Calculated properties

Calculations on CdEu3O4 (space group Pm-3m, no. 221) with DFT-PBE yield a stiffness matrix element C44 of 44.54 GPa, a maximum spin magnetic moment on a single atom of 6.537 μB, a Hill-averaged Poisson ratio of 0.281, an aggregate compressional wave velocity V_P of 4.418 km/s, a polycrystalline shear wave velocity of 2.440 km/s and an elastic Debye temperature θ_D of 321.2 K.